{"compound": "clean W(110)", "system": "F atom (bonded to W; F-W 1.84 Å; one of 2 alike) of intact adsorbed WF6, adsorbate coverage of 0.88 per nm²", "method": "PBEsol ΔSCF on r2SCAN+rVV10 geometries", "remark": "not checked against measurements; at best metastable, as a reacted form is lower", "core-level F 1s binding-energy shift (relative to F bonded to W in gaseous WF6, after adding the adsorbate-free surface's work function) [eV]": -3.64}
{"compound": "zinc-blende indium phosphide", "system": "(Be_{In} + Va_{P}) complex, charge 0, Cs symmetry, local vibrational mode: the 7th highest of 9, in a phonon gap", "method": "r2SCAN", "remark": "its lab check passed, but had no case like this", "harmonic wavenumber [cm-1]": 255}
{"compound": "amorphous Ga-Zn mixed oxide with a molar Ga-to-Zn ratio of 2:1", "system": "Zn atom (bonded to 4 O at 1.94 to 2.03 Å), no defects, quench #5", "method": "LAK on r2SCAN geometries", "remark": "such values missed their lab check; a learned potential made the glass", "quadrupole coupling C_Q of ⁶⁷Zn [MHz]": 11.0}
{"compound": "OH/H-terminated Si0.5Ge0.5(100) (OH on Si and H on Ge of each dimer, alternating sides along the row)", "system": "Hf atom (bonded to 4 Cl, and to O of the surface) of intact adsorbed HfCl4, adsorbate coverage of 0.82 per nm²", "method": "r2SCAN on r2SCAN+rVV10 geometries", "remark": "one random arrangement of the alloy; less sure, as electrons probably drifted into a level that the hole pulls down", "Bader charge of Hf (with the core hole, counting its charge) [e]": 2.39, "adsorbate's gain of Bader electrons with the core hole (which overstates the charge transfer)": 0.25}
{"compound": "gas-phase protolysis Ti(N(CH3)2)2Cl2 + N2H4 → Ti(N(CH3)2)2(NH2NH)Cl + HCl", "method": "ωB97X-D3(BJ)", "transition-state entropy at 298 K and 1 bar (relative to the separated reactants, singlet path, step 1 of 2) [J/(mol K)]": -195.6, "zero-point contribution to the transition-state enthalpy (relative to the separated reactants, singlet path, step 1 of 2) [kJ/mol]": 5.6}
{"compound": "o-hafnium oxide", "space_group": "Pca2_1", "system": "(C_{O} + F_{O}) complex, charge 0, spin 1/2, on the O site with 3 Hf at a mean 2.10 Å and the O site with 4 Hf at a mean 2.18 Å, about C1 symmetry, nucleus: O with 3 Hf at 2.07 to 2.12 Å, 4.27 Å from the atom with the most spin", "method": "HSE06", "remark": "this charge is never the stable one; the electron may be partly the host's own", "isotropic ¹⁷O hyperfine coupling a [MHz]": -11.0, "axial ¹⁷O hyperfine coupling b (A∥ = a + 2b) [MHz]": -3.06, "quadrupole coupling eQVzz/h of ¹⁷O [MHz]": 1.85, "field-gradient asymmetry η": 0.57, "net spin on the atom (in its Voronoi cell) [electrons]": 0.017, "net s spin on the atom (in its PAW sphere) [electrons]": 0.001}
{"compound": "the gas-phase ion-pair formation e⁻ + MgCl(OSiMe3) → MgCl⁻ + OSiMe3⁺ (rearranged) + e⁻", "method": "CCSD(T)//ωB97X-D3(BJ)", "remark": "not checked against measurements", "thermochemical threshold energy at 0 K [eV]": 9.53}
{"compound": "clean Ru(0001)", "system": "O atom (bonded to C) of intact adsorbed Co(CO)3(NO), adsorbate coverage of 0.99 per nm²", "method": "r2SCAN on r2SCAN+rVV10 geometries", "remark": "partly dissociated, with a bond stretched by over 18%; a charge-transfer final state, so the main line may lie higher", "Bader charge of O (with the core hole, counting its charge) [e]": -0.70, "adsorbate's gain of Bader electrons with the core hole (which overstates the charge transfer)": 0.88}
{"compound": "Si(110), with one H on each top Si atom", "system": "surface Si atom (bonded to 3 Si, and to O and Ru of the adsorbate; 2.0 Å below the adsorbate-free surface's top heavy atom) beside reacted RuO4 (split into HO3Ru (with H from the slab, on Si) and O (on Si)), coverage 0.80 per nm²", "method": "HSE06 ΔSCF on r2SCAN+rVV10 geometries", "remark": "its lab check passed, but had no case like this; other products may be lower", "core-level Si 2p3/2 binding energy (from the vacuum level of the adsorbate-free surface, calibrated to one measured line) [eV]": 104.66, "core-level Si 2p3/2 binding-energy shift (relative to the substrate's own line) [eV]": 0.70}
{"compound": "O-transfer step from adsorbed CCHCHO to the Pt(111) surface, CCHCHO* → CHCHC* + O*", "method": "r2SCAN+rVV10//rev-vdW-DF2", "remark": "not checked against measurements", "reaction energy (each species adsorbed separately) [eV]": 0.65}
{"compound": "silanol-terminated alpha-cristobalite SiO2 (101) surface, 4.9 OH nm⁻², all single silanols", "system": "etch step (*NH)3SiF + HF(g) + HF(g) → (*NH)2SiF2 + *NH2 + HF(g) (HF breaking the Si-N back bond, with a second HF as the proton's relay; NH in place of three of the site's O neighbours), 1.63 nm² supercell", "method": "RPBE//r2SCAN+rVV10", "remark": "not checked against measurements; a proton is already shared or passed in the adsorbed state", "co-adsorption energy of both molecules before reaction (negative if bound) [eV]": -0.54}
{"compound": "hydroxylated anatase TiO2(001) slab with 4.7 terminally bound OH per nm² of surface", "system": "Mo atom (bonded to 6 F, and to O of the surface) of intact adsorbed MoF6, adsorbate coverage of 0.78 per nm²", "method": "r2SCAN on r2SCAN+rVV10 geometries", "remark": "the real surface's full reconstruction is left out; at best metastable, as a reacted form is lower", "Bader charge of Mo (ground state) [e]": 3.10}